Nb impurity at the (10-11) symmetric tilt boundary with [1-210] tilt axis in hexagonal close-packed Ru (one solute atom per 0.66 nm²) was studied in r2SCAN meta-GGA (remark: not checked against measurements), where its free-surface segregation energy from a substitutional site in bulk Ru (negative if bound) (solute left where the cleavage finds it) equals -0.21 eV.